aqueous [In(C3H2O4)2(H2O)2]⁻ + C3H2O4²⁻ ⇌ [In(C3H2O4)3]³⁻ + 2 H2O, ligand, in any protonation state: malonate / r2SCAN-D4/SMD//B3LYP-D4 with no outer waters (remark: the same calculation in ωB97M-V/SMD missed its lab check; the method's mean absolute error on like measurements is 10.1 log units; a structure keeps a stray imaginary mode) / binding constant expressed as log10 K at 25 °C 11.8
amorphous In-Ga oxide (In:Ga = 3:1), In atom (neighbours O at 2.09, 2.09, 2.15, 2.17 and 2.19 Å; H at 1.92 Å; nearest metal In at 3.02 Å; 1.92 Å from the defect) at interstitial H (charge -1; as H on metal; nearest metals In at 1.9 Å, In at 1.9 Å, In at 2.4 Å, In at 3.1 Å and In at 3.2 Å) / HSE06 ΔSCF on r2SCAN geometries (remark: not checked against measurements; a learned potential made the glass; usually not the lowest form at this charge; without the cell's charged background, about 0.2 eV higher per unit of positive charge) / In 3d core-level binding energy shift relative to the In average in the defect-free film -0.66 eV
Pd interstitial in a-InGaZnO4, charge +2, mean over cells' lowest sites / DFT (r2SCAN) (remark: a learned potential made the glass) / electrons lost by Pd according to Bader charge analysis 0.85 e / M_tot 0.0 μB
monoclinic zirconium dioxide, substitutional Ti impurity at the Zr site, net spin 0 μB at charge 0 and 1 μB at charge -1 / HISS (remark: such values missed their lab check) / free-to-bound emission linewidth at 0 K (electron capture in charge state 0) 0.66 eV
hexagonal gallium nitride, S-F pair (S_N–F_N), net spin 0 μB at charge +3 and 1 μB at charge +2, in a metastable form at charge +3 / DD-r2SCAN (remark: one charge is never the lowest (negative U); the pair isn't bound at some charges) / (2+/3+) thermodynamic transition level above the valence band edge 2.30 eV / (2+/3+) thermodynamic transition level below the conduction band edge 1.39 eV
CoCl2(10-14) surface, ligand transfer Cl* + H(Me2amd) → Me2amd* + HCl (Me2amd = N,N'-dimethylacetamidinate), which hands Me2amd to a top Co atom (originally bonded to 5 Cl), 1.49 nm² cell / HSE06-D3(BJ)//r2SCAN+rVV10 (remark: not checked against measurements) / binding energy of the reactant on the surface before reaction (negative if bound) -1.42 eV / ΔE_rxn (separated reactants → adsorbed products, before desorption) 0.41 eV
gas-phase proton-transfer reaction WF4I2 + HI → WF3I3 + HF / transition-state theory with Eckart tunneling on r2SCAN-D4//ωB97X-D3(BJ) (remark: the same calculation in ωB97M-V missed its lab check on rates) / log10 k_HPL at 100 °C (k in cm³/molecule/s) -29.8 / log10 k_HPL at 200 °C (k in cm³/molecule/s) -26.3 / log10 k_HPL at 300 °C (k in cm³/molecule/s) -24.0 / log10 k_HPL at 400 °C (k in cm³/molecule/s) -22.3
zinc blende AlN with Be on 8.33% of the cation sites and Ge on 8.33% of the cation sites, stress-free, one quasi-random Al40Be4Ge4N48 cell / HSE06 on r2SCAN+rVV10 geometries (remark: not checked against measurements) / ΔE relative to wurtzite 24.9 meV per formula unit
anatase TiO2(101) covered with 10.3 F per nm², reaction Ti* + 4 F* + 2 HI(g) → Ti vacancy + TiF2I2(g) + 2 HF(g) at a top Ti atom (originally bonded to 4 O and 2 F), 1.16 nm² cell / RPBE//r2SCAN+rVV10 (remark: r2SCAN+rVV10 missed its lab check on which materials etch) / overall energy of reaction per atom etched 1.85 eV
breaking of the silicon-silicon bond in Si(SiH3)F2-SiH3 (a molecular model of silicon) by the OH⁻ ion in water, 1 further explicit water, etchant at 1 mol/L, associative path / r2SCAN-D4/SMD//B3LYP-D4 (remark: this method missed its lab check; the change with temperature is unreliable; with so few waters the barrier may be far off) / common logarithm of the transition-state theory (TST) rate per bond per second in 1 molar etchant at 80 °C 7.0
the gas-phase ligand exchange TaI5 + SiCl4 → TaClI4 + SiCl3I / ωB97M-V//ωB97X-D3(BJ) (remark: not checked against measurements) / ΔHr(T = 298 K) 1.1 kJ/mol / ΔGr at 1 bar and 100 °C -7.4 kJ/mol / ΔGr at 1 bar and 200 °C -10.0 kJ/mol / ΔGr at 1 bar and 300 °C -12.6 kJ/mol / ΔGr at 1 bar and 400 °C -15.2 kJ/mol
InGaZnO4 (P2/m), W on In's site next to a vacancy of In, Ga and Zn ordered in rows, charge -1, spin 1/2, on the In site with 6 O at a mean 2.19 Å and the In site with 6 O at a mean 2.19 Å, about C1 symmetry, nucleus: In with 6 O at 2.15 to 2.25 Å, 3.35 Å from the atom with the most spin / PBEsol on HSE06 geometries (remark: sensitive to the k-mesh; the isotropic part lacks core polarization) / ¹¹⁵In isotropic hyperfine constant 773 MHz / axial hyperfine parameter b for indium-115 (with A∥ = a + 2b) 4.77 MHz
interstitial Si near the interface of SiO2 on Si3N4, 2.4 Å into the amorphous Si3N4 from interface 1, bonded to 2 N + 1 O + 1 Si at charge +2, bonded to 2 N + 1 Si at charge -2 / DFT (r2SCAN) (remark: one site in one model; the glass itself may hold the carrier; includes a wider rearrangement of the stack; the same calculation in HSE06 missed its lab check) / ε(+2/+1) − E_VBM, a-Si3N4 0.19 eV
iodine transfer from cyclo[C(CH2CH3)(SiI2)CHCHCHCH]* to the Ni/Si-terminated NiSi(010) surface (axes b < a < c), giving cyclo[C(CH2CH3)(SiI)CHCHCHCH]* + I* / harmonic transition-state theory on optB88-vdW//rev-vdW-DF2 (remark: the same calculation in rev-vdW-DF2 missed its lab check on barriers) / base-10 logarithm of the forward reaction rate constant in s⁻¹ at 200 °C 9.9 / base-10 logarithm of the forward reaction rate constant in s⁻¹ at 300 °C 10.4 / base-10 logarithm of the forward reaction rate constant in s⁻¹ at 400 °C 10.7 / log10 kb (s⁻¹ per site, unit coverages) at 300 °C 7.2
aqueous conversion of [Hf(C3H6NO3)(OH)3(H2O)] (distorted octahedral, singlet, ligand bound by 1 alcohol O and 1 carboxyl O, protonated at amine N) to [Hf(C3H7NO3)(OH)4(H2O)] (octahedral, singlet, ligand bound by 1 carboxyl O, protonated at alcohol O and amine N), balanced by liquid water; ligand, in any protonation state: L-serinate / r2SCAN-D4/SMD//B3LYP-D4 with no outer waters (remark: not checked against measurements) / standard free energy change ΔG° at 25 °C 8.4 kJ/mol
Al(N(CH3)2)2Br adsorbed on the aluminum-terminated (110) face of D0₂₃-type ZrAl3 / rev-vdW-DF2 (remark: this method missed its lab check on binding energies) / adsorption free energy in the harmonic approximation at 200 °C and 10 Pa -1.44 eV / adsorption free energy in the harmonic approximation at 300 °C and 10 Pa -1.12 eV / adsorption free energy in the harmonic approximation at 400 °C and 10 Pa -0.80 eV
W on Ga's site with added H near the interface of amorphous SiO2 on β-Ga2O3(-201), 2.6 Å into the β-Ga2O3 from interface 1 / DFT (r2SCAN) (remark: one site in one model; includes a wider rearrangement of the stack; its depth differs with its charge; not checked against measurements) / (+2/+1) trap energy level above the β-Ga2O3 valence band (ET − EV) 2.04 eV
amorphous In-Ga-Zn oxide (In:Ga:Zn = 2:1:3), Ga atom (bonded to 4 O; 2.97 Å from the defect) at an O vacancy (charge +2; the missing O was bonded to 1 Ga and 3 Zn; nearest metals Zn at 2.3 Å, Zn at 2.4 Å, Zn at 2.6 Å, Ga at 3.0 Å and Zn at 3.4 Å) / DFT (r2SCAN) (remark: not checked against measurements; a learned potential made the glass; without the cell's charged background, about 0.2 eV higher per unit of positive charge; with the core hole its sign may differ) / initial-state gallium 1s core-electron binding energy minus its mean value in the film without defects -0.10 eV / initial-state contribution to the Ga 1s binding energy shift, referenced to the same atom with no defect present 0.10 eV
near-interface Si dangling bond (back bonds: 2 Si, 1 O) in HfO2 on Si(001), 0.4 Å into the Si from interface 1, the upper (001) face of Si against HfO2, total charge 0, reaction: Si• + H2 → Si-H + H / DFT (r2SCAN) (remark: one path at one site in one model; the same calculation in HSE06 missed its lab check) / ΔE(∞), reactants and products each at infinite separation 1.04 eV
amorphous indium gallium zinc oxide with an atomic ratio of In:Ga:Zn = 1:3:6, Zn atom (neighbours O at 1.89, 1.95, 1.97 and 2.00 Å; nearest metal Ga at 3.10 Å; 3.9 Å from the defect) at an O vacancy holding one H (charge 0; as H on metal; the missing O was bonded to 4 Zn; nearest metals Zn at 1.8 Å, Zn at 2.2 Å, Zn at 2.8 Å, Zn at 2.9 Å and In at 3.4 Å) / DFT (r2SCAN) (remark: not checked against measurements; a learned potential made the glass; it may ionize in a larger cell; the isotropic part lacks core polarization; this form is never the stable one in HSE06) / isotropic part of the ⁶⁷Zn hyperfine interaction 16.5 MHz / principal ⁶⁷Zn HFCC (smallest in magnitude) 15.5 MHz / intermediate-magnitude principal value of the ⁶⁷Zn hyperfine tensor 15.8 MHz / largest-magnitude ⁶⁷Zn A-tensor principal component 18.0 MHz
cubic gallium arsenide, substitutional Ir impurity at the Ga site, charge +1, 1 unpaired electron, no free-carrier scattering, 1e20 defects/cm³ / r2SCAN + T-matrix and Boltzmann transport (remark: this method missed its lab check on dopants that give free carriers; the defect's scattering is probably a little low; leaves out scattering by the defect's spin or reorientation; rough, as its electronic state depends on the k-points) / κph at 300 K for a 20 nm phonon-boundary scattering length 5.03 W m⁻¹ K⁻¹ / κph at 300 K for a 100 nm phonon-boundary scattering length 8.63 W m⁻¹ K⁻¹ / κph at 300 K for a 1000 nm phonon-boundary scattering length 12.0 W m⁻¹ K⁻¹
2H-MoSe2 (P63/mmc), Pt on Mo's site / DD-RSH-CAM / nearest-neighbour distance dNN of Pt (neighbour: Se), charge -2 2.41 angstrom / Pt off-site displacement, q = -2 0.68 angstrom
fluorite calcium fluoride, migration of the Sn_Ca–V_Ca pair, path: the lowest for long-range travel, charge 0 / DFT (PBEsol) (remark: a rival form or path lies close; not checked against measurements) / migration volume (positive if pressure raises the barrier) 17.0 Å^3 / lowest slope of migration energy vs. tensile biaxial strain in the (001) plane among hop orientations -185 meV/% / rate of change of the diffusion barrier with equibiaxial tensile strain in the (001) plane, highest value over orientations -51 meV/% / lowest (signed) strain coefficient of the migration energy among orientations, under uniaxial tension along [110] -90 meV/% / upper limit over orientations of the slope of hopping barrier versus tensile strain, uniaxial loading along [110] 64 meV/%
the product complex of the gas-phase protolysis Ru(CH2CHCH2)2(cod) + HI → Ru(CH2CHCH2)(cod)I + CH3CHCH2, singlet; cod: 1,5-cyclooctadiene / PW6B95-D3(BJ)//ωB97X-D3(BJ) (remark: not checked against measurements) / H(298 K) − ΣH(free reactants, 298 K) -94.3 kJ/mol
CH2C(CH2)N adsorbed on Al/Cu-terminated η2-CuAl(001) (axes b < c < a) / rev-vdW-DF2 / Bader charge on the adsorbate (net) -2.05 e / work function change upon adsorption at one adsorbate per 1.23 nm² 0.07 eV / highest unscaled harmonic adsorbate frequency ω_max 3045 cm⁻¹
wurtzite AlN (P63mc), S on N's site next to Zr on Al's site, charge +1, spin 1/2, about Cs symmetry, nucleus: Zr with 4 N at 2.04 to 2.42 Å and 1 S at 2.44 Å, part of the defect and with the most spin / hybrid DFT (HSE06) (remark: not checked against measurements) / ⁹¹Zr nuclear quadrupole coupling constant (NQCC) -24.2 MHz / quadrupole asymmetry parameter 0.03
Ta on the Sc sublattice at the Σ5 (310)[001] symmetric tilt GB of Cu3Au-type Al3Sc, one solute atom per 1.06 nm² / DFT (r2SCAN) (remark: not checked against measurements) / solute binding energy at the most stable site relative to a substitutional site in bulk Al3Sc, negative if bound -0.48 eV
sapphire (aluminum oxide), Ni interstitial, net spin 1 μB at charge +3 and 2 μB at charge +2 / hybrid DFT (HSE06) / (2+/3+) thermodynamic transition level above the valence band edge 0.57 eV / (2+/3+) thermodynamic transition level below the conduction band edge 7.54 eV
hydrogen-free silicon oxycarbide glass with 9 atomic percent carbon (simulated as Si42C10O64), reaction Si-O + HBr → Si-Br + H-O of one molecule with one Si-O bond, at one 1.63 Å bond picked as typical, with the attacked Si bonded to 4 O, and the leaving O to 2 Si at an angle of 134° to the bond, at the transition state / r2SCAN+rVV10 (remark: the glass is a bond-switching model; the attacked bond doesn't fully break) / attacked-Si Bader charge 3.17 e / Bader charge q(O) of the leaving atom -1.55 e / partial charge (Bader) on the molecule's Br -0.63 e / net Bader charge on the transferring H 0.64 e
gas-phase proton-transfer reaction PtCl2(CO)2 + PH3 → Pt(PH2)Cl(CO)2 + HCl / ωB97M-V on a saddle from the learned potential OrbMol-v2 (remark: not checked against measurements; DFT didn't confirm this saddle) / Eel(TS) − Eel(separated reactants) for singlet step 1 of 2 15.8 kJ/mol / Eel(TS) − Eel(separated reactants) for singlet step 2 of 2 67.3 kJ/mol
SiH3Cl* dissociation into SiH2Cl* and H* on Si-terminated TaSi2(10-12) with 6.5 preadsorbed I atoms per nm², 1.53 nm² cell / harmonic transition-state theory on optB88-vdW//rev-vdW-DF2 (remark: the same calculation in rev-vdW-DF2 missed its lab check on clean surfaces' barriers; the surface itself rearranges; an adsorbed state may be short-lived; the barrier may be far too high, as the path may not begin at the reactant's lowest pose; the layer rearranges into a higher form than its reference, and a lower one may exist; the search may have missed a lower arrangement of the layer; getting through the layer probably has a higher barrier) / base-10 logarithm of the forward reaction rate constant in s⁻¹ at 200 °C -2.1 / base-10 logarithm of the forward reaction rate constant in s⁻¹ at 300 °C 0.1 / base-10 logarithm of the forward reaction rate constant in s⁻¹ at 400 °C 1.7 / log10 kb (s⁻¹ per site, unit coverages) at 300 °C 11.0
oxygen vacancy in amorphous In–Sn–Zn–O (In:Sn:Zn = 3:1:2), mean over 3 sites with 2 In + 1 Sn + 1 Zn around the O site, Fermi level at the conduction band minimum, against ½O2 / hybrid DFT (HSE06) (remark: a learned potential made the glass; not checked against measurements) / E_form, charge state +2 2.19 eV